We ran PBE0@PBE on GeSi3 (11-20) [R3m] (H-passivated thin film, t = 5.8 Å) and found that its theoretical lowest direct band-gap energy E_dir is 2.798 eV.
We ran PBEsol+D3 on B3 magnesium selenide (110) (slab thickness = 10.5 Å) and found that its theoretical lowest direct band-gap energy E_dir is 2.672 eV. Experimentally, bulk MgSe (zinc blende, F-43m) has a band gap of 4.05 eV (300 K).